First-principles data

crystal  system  functional  remark  result
amorphous SiO2 with 4.1 OH per nm²  HfI4 adsorbed on a full inhibitor layer of (dimethylamino)trimethylsilane (bound by SiMe3(NMe2) + H* → SiC3H9* + C2H7N; 2.8 per nm²), less one molecule per cell,, 1.45 nm² cell, gas at 10 Pa  transition-state theory on rev-vdW-DF2//r2SCAN+rVV10  not checked against measurements; one patch of a glass that a learned potential made; the slab has a lower form; with estimated vibrations  log10 of the equilibrium fractional coverage by the intact molecule, ignoring reactions (250 °C) -9.2
bare TiN(100)  MoO2Cl2 adsorbed on a full inhibitor layer of hexamethyldisilazane (bound by SiMe3(NHSiMe3) → Si2C6H18N* + ½ H2; 1.7 per nm²), 1.78 nm² cell, gas at 10 Pa  transition-state theory on rev-vdW-DF2//r2SCAN+rVV10  not checked against measurements; its electronic state is in doubt; with estimated vibrations  log10 of the equilibrium fractional coverage by the intact molecule, ignoring reactions (400 °C) 0.0
bare Mo(110) surface  dicarbonyl(methylcyclopentadienyl)(nitrosyl)molybdenum adsorbed on a full inhibitor layer of butanethiol (bound by BuSH → C4H9S* + ½ H2; 5.9 per nm²), supercell area 1.54 nm², p_gas = 10 Pa  transition-state theory on rev-vdW-DF2//r2SCAN+rVV10  not checked against measurements; with estimated vibrations  log10 of the equilibrium fractional coverage by the intact molecule, ignoring reactions (250 °C) -11.1
amorphous Al2O3 with 7.2 OH per nm²  trimethylgallium adsorbed on a full inhibitor layer of aniline (bound by aniline + OH* → C6H6N* + H2O; 4.5 per nm²), less one molecule per cell,, 1.11 nm² cell, gas at 10 Pa  transition-state theory on HSE06-D3(BJ)//r2SCAN+rVV10  not checked against measurements; one patch of a glass that a learned potential made; the slab has a lower form; with estimated vibrations  log10 of the equilibrium fractional coverage by the intact molecule, ignoring reactions (250 °C) -4.1